Calculated properties

ωB97M-V//ωB97X-D3(BJ) gives gaseous WBr6 (name: tungsten hexabromide) an E(cation, rearranged minimum) − E(cation, neutral geometry) of -1.49 eV and an energy change of the anion on relaxation from the neutral geometry of -0.17 eV.

DFT (r2SCAN) predicts that an In atom (bonded to 6 O; 2.65 Å from the defect) at interstitial H (charge +1; as a hydroxyl; nearest metals In at 2.5 Å, In at 2.7 Å, Zn at 2.7 Å, In at 2.9 Å and In at 3.1 Å) in amorphous In-Ga-Zn oxide (In:Ga:Zn = 10:1:1) (remark: not checked against measurements; a learned potential made the glass; without the cell's charged background, about 0.2 eV higher per unit of positive charge; with the core hole its sign may differ) has a ΔEB(In 1s, initial state) with respect to the pristine-film In average of 0.12 eV and an In 1s binding energy shift in the initial-state approximation, relative to the same atom without the defect of 0.43 eV.

ωB97M-V//r2SCAN+rVV10 gives the reaction O-H* + SiMe3(NMe2) → O-SiMe3* + HNMe2 (first ligand exchange) on OH-covered bixbyite Y2O3(111), bridging OH site density 3.1 per nm² (1.94 nm² slab cell) (remark: r2SCAN+rVV10 missed its lab check on barriers) an activation barrier relative to the adsorbed state of 1.01 eV, an apparent barrier referenced to separated reactants of 0.16 eV, an energy barrier of the reverse surface reaction, from adsorbed products of 2.30 eV and an overall energy barrier including desorption (largest rise from any state to a later one) of 1.02 eV.

HSE06-D3(BJ)//r2SCAN+rVV10 gives the etch step (*O)2SiF2 + HF(g) + HF(g) → (*O)SiF3 + *OH + HF(g) (HF breaking the Si-O back bond, with a second HF as the proton's relay; once the site has reacted with 1 HF) on (101) surface of α-cristobalite SiO2 with 4.9 fluorine atoms per square nanometer (periodic slab with a lateral area of 1.63 nm²) (remark: not checked against measurements; a better way to the gas may need less) an energy required to desorb the volatile reaction product of 0.22 eV.

DFT (r2SCAN) gives a Ga atom (bonded to 5 O; 3.35 Å from the defect) at an O vacancy (charge 0; the missing O was bonded to 1 In and 2 Ga; nearest metals Ga at 1.2 Å, In at 1.9 Å, Ga at 2.1 Å, Ga at 3.3 Å and Zn at 3.4 Å) in amorphous indium gallium zinc oxide with an atomic ratio of In:Ga:Zn = 2:1:2 (remark: not checked against measurements; a learned potential made the glass; it may ionize in a larger cell; with the core hole its sign may differ) a ΔEB(Ga 1s, initial state) with respect to the pristine-film Ga average of -0.06 eV and a Ga 1s binding energy shift in the initial-state approximation, relative to the same atom without the defect of 0.02 eV.

HSE06 on r2SCAN geometries gives an O atom (bonded to 2 Ga and 1 Zn; 3.91 Å from the defect) at an O vacancy (charge +2; the missing O was bonded to 2 Ga and 1 Zn; nearest metals Ga at 2.1 Å, Ga at 2.7 Å, Zn at 2.7 Å, Ga at 3.4 Å and Zn at 3.9 Å) in a-InGaZnO4 (cooling rate 270 K/ps) (remark: such values missed their lab check; a learned potential made the glass) an electric quadrupole coupling constant C_Q of the O-17 nucleus of 5.43 MHz.

rev-vdW-DF2 gives a 5-layer stack of GaS in AbbA BccB CaaC AbbA BccB stacking (sites labeled bottom to top, uppercase for anions and lowercase for cations) (remark: not checked against measurements) a lattice constant (fixed at the monolayer value) of 3.600 Å, an Eb per interface of 15.92 meV Å⁻², an out-of-plane potential difference (top minus bottom, in vacuum) of -64.3 mV and an out-of-plane 2D polarisation (positive upwards) of -0.569 pC/m.

optB86b-vdW predicts that a 3-layer stack of InSe in AbbA CaaC AccA stacking (sites labeled bottom to top, uppercase for anions and lowercase for cations) (remark: not checked against measurements) has an interplanar spacing across the van der Waals gap between layers 1 and 2 from the bottom of 3.014 Å and an interplanar spacing across the van der Waals gap between layers 2 and 3 from the bottom of 3.078 Å.